rSCAN gives monoclinic Al3 As1 In1 Sb3 [Cm] (remark: doubtful: it includes the strain energy of another functional's geometry) an energy of mixing ΔE_mix (reference states: In4AsSb3 and Al4AsSb3, both in space group I-42m) of 3.161 meV atom⁻¹.